First-principles data

PBE run on Pt3NiGeSi3 in Pm, -1.2% biaxial strain in the (010) plane finished: density of states within about 0.2 eV of the Fermi level = 0.294 states/eV per atom, energy relative to the unstrained cell = 2.998 meV/atom, mean in-plane stress, positive in tension = -2.763 GPa
PBE run on NbMo2CN2 in P3m1 finished: density of states within about 0.2 eV of the Fermi level = 0.332 states/eV per atom